reaction Ru(CH2CHCHCH2)(PhEt)* → Ru(PhEt)* + CH2CHCHCH2* on Ru(0001), PhEt: ethylbenzene by r²SCAN+rVV10//rev-vdW-DF2 (remark: this method puts whole depositions too far uphill) => ΔE<sub>rxn</sub> (species adsorbed separately) -0.90 eV